We ran HSE06 hybrid DFT on HfZr2C (C2/c) and found that its volume is 19 A^3/atom.
When Cu2HgPbS2Se2 (Fmm2) is calculated with r2SCAN meta-GGA, the density of states within about 0.2 eV of the Fermi energy is 0.258 states/eV per atom.
We ran HSE06 hybrid DFT on MgLa2HfO6 (R-3) (lattice fixed to that of MgLa2GeO6) and found that its calculated Eg^dir is 6.407 eV.
We ran HISS on Ga3AsSb2 (P6_3mc) (lattice fixed to that of Al3AsSb2) and found that its calculated electronic band gap is 0.3 eV.